DFT results

gaseous Bi(SiH3)⁺, doublet, cation of: (silyl)bismuth by ωB97X-D3(BJ) => Bi-Si distance 2.630 Å